Simulation summary

crystal	symmetry	system	method	remark	result
AlSb	F-43m	C on Al's site	r²SCAN+rVV10 with HSE06 band edges	spin-orbit coupling matters here, and is left out; this method missed its lab check	transition level above valence band (+1/0) 0.69 eV; transition level below conduction band (+1/0) 1.07 eV; transition level above valence band (0/-1) 1.11 eV; transition level below conduction band (0/-1) 0.65 eV
gas-phase silylation reaction MoOCl₃ + Si₂H₆ → MoO(SiH₃)Cl₂ + SiH₃Cl	-	-	CCSD(T)//ωB97X-D3(BJ)	not checked against measurements	reaction enthalpy at 298 K -34.1 kJ/mol
dried amorphous SiO2, with strained, exposed Si and 1.4 free OH per nm²	-	C atom (in C3H9Si; bonded to 3 H and Si; one of 3 alike) of reacted SiHMe3 (split into C3H9Si (on O) and H (on Si)), coverage 0.69 per nm²	PBEsol ΔSCF on r²SCAN+rVV10 geometries	not checked against measurements; one small patch, and a learned potential made the glass; the surface is metastable, as it has a lower form; other products may be lower	core-level C 1s binding-energy shift (relative to C bonded to 3 H and Si in gaseous SiHMe3) -0.33 eV
SiHCl₃ on the Ni/Si-terminated NiSi(111) surface at an initial Si adatom coverage of 2.6 nm⁻²	-	simulation cell of 1.16 nm² in the surface plane	optB88-vdW//rev-vdW-DF2	the same calculation in rev-vdW-DF2 missed its lab check on clean surfaces	adsorption energy (negative if bound) -0.52 eV; change in adsorption energy from the clean surface (positive if weaker) -0.03 eV
gaseous WCl5(SMe2)	-	name: pentachloro(dimethyl sulfide)tungsten	binary-encounter-Bethe (BEB) theory on Hartree-Fock orbitals with an ωB97M-V threshold	not checked against measurements; its ionization threshold is unsure; Hartree-Fock's electronic state may differ from DFT's	electron-impact ionization rate coefficient (Maxwellian electrons, kT = 2 eV) 4.9e-16 m³/s; electron-impact ionization rate coefficient (Maxwellian electrons, kT = 3 eV) 4.5e-15 m³/s; electron-impact ionization rate coefficient (Maxwellian electrons, kT = 5 eV) 3.3e-14 m³/s; electron-impact ionization rate coefficient (Maxwellian electrons, kT = 10 eV) 1.9e-13 m³/s
unsupported (100) nanosheet comprising 2 cationic layers of antipolar Pbca-HfO₂	-	clean slab, indexed to a 10.0 × 5.2 × 5.0 Å bulk cell	r²SCAN+rVV10	not checked against measurements	surface stress along the cell's 5.04 Å edge (positive if tensile) -3.81 N/m; surface stress perpendicular to the cell's 5.04 Å edge (positive if tensile) -0.19 N/m; magnitude of the shear surface stress along the cell's 5.04 Å edge 0.00 N/m
the reaction CH2NH2* → CHNH2* + H* on Ru(10-11)	-	-	RPBE//rev-vdW-DF2	not checked against measurements	reaction energy (each species adsorbed separately) -0.32 eV
3R-molybdenum disulfide	R3m	Al interstitial (Alᵢ)	DD-RSH-CAM	a lower state may be missing; a less sure level; this method missed its lab check on levels	zero phonon line (electron capture at charge +2) 0.92 eV; relaxation energy (electron capture at charge +2) 0.03 eV; emission peak if radiative (electron capture at charge +2) 0.90 eV; emission width at 300 K (electron capture at charge +2) 0.09 eV
clean Cu(111)	-	one impact of a neutral 50 eV Ar atom, normally incident on a substrate at 0 K, aimed 0.1 Å off the outermost copper atom, along a line 0.10 Å from top-layer copper and 1.36 Å from copper 2.1 Å beneath the top, depths from the outermost substrate atom, negative on the vacuum side	r²SCAN molecular dynamics	one trajectory, not a mean	depth of the projectile (at 31.4 fs) -1.34 Å; depth of the projectile (at 44.1 fs) -1.90 Å; depth of the projectile (at 58.1 fs) -2.55 Å; depth of the projectile (at 70.9 fs) -3.16 Å; depth of the projectile (at 83.8 fs) -3.78 Å
initial complex of SiH₂I₂ with AlH₃ on the gas-phase ligand-exchange pathway to SiH₃I + AlH₂I	-	spin singlet	PBE0-D3(BJ)//ωB97X-D3(BJ)	not checked against measurements	enthalpy at 298 K relative to the separated reactants -40.7 kJ/mol
titanium tantalum nitride TiTaN₂	I4₁/amd	Al incorporated on the Ta sublattice (AlTa), alloy with an ordered atomic arrangement	PBEsol on r²SCAN geometries	not checked against measurements	solution energy (against bulk Al and bulk Ta) 0.17 eV
cyclo[C(CH₂CH₃)CH₂CH₂CH₂CH₂]* → cyclo[C(CH₂CH₃)CH₂CH₂CH₂CH]* + H* on Al/Ni-terminated NiAl(110)	-	-	optB88-vdW//rev-vdW-DF2	the same calculation in rev-vdW-DF2 missed its lab check	activation barrier from the adsorbed reactant 0.36 eV
amorphous In-Zn oxide (In:Zn = 1:2)	-	In atom (bonded to 5 O; 2.72 Å from the defect) at an O vacancy holding one H (charge +1; as H on metal; the missing O was bonded to 3 In and 1 Zn; nearest metals Zn at 2.1 Å, In at 2.1 Å, In at 2.6 Å, In at 3.1 Å and In at 3.2 Å)	r2SCAN meta-GGA	such values missed their lab check, which had only other elements; a learned potential made the glass	quadrupole coupling C_Q of ¹¹⁵In 188 MHz; field-gradient asymmetry η 0.78
(100) surface of β-ZrF₄	-	reaction ZrBr* + F* + HBr(g) → ZrBr2* + HF(g) at a top Zr atom (originally bonded to 6 F), lateral cell area of 1.54 nm²	rev-vdW-DF2//r²SCAN+rVV10	not checked against measurements; a state may be metastable	reaction energy of the ligand's uptake 0.43 eV
V_O in amorphous In-Ga-Zn-O (In:Ga:Zn = 4:2:3 at. ratio)	-	168-atom supercell, sample 4, E_F at the CBM, referenced to ½O₂	DD-PBE0	a learned potential made the glass; not checked against measurements	formation energy at the most stable site (charge +2) 2.67 eV; formation energy at the most stable site (charge 0) 2.56 eV
reaction Rh(Me-amd)(CO)2* → Rh(CH3NC(CH2)NCH3)(CO)2* + H* on Si-terminated MnP-type RhSi(011) (axes b < a < c)	-	Me-amd: N,N'-dimethylacetamidinate	harmonic transition-state theory on optB88-vdW//rev-vdW-DF2	the same calculation in rev-vdW-DF2 missed its lab check on barriers	log10 of the forward rate constant in s⁻¹ (200 °C) 0.8; log10 of the forward rate constant in s⁻¹ (300 °C) 2.6; log10 of the forward rate constant in s⁻¹ (400 °C) 4.0; log10 of the backward rate constant in s⁻¹ (300 °C, per site at unit coverages) 3.7; log10 of the reaction probability per collision from the gas (300 °C) 0.0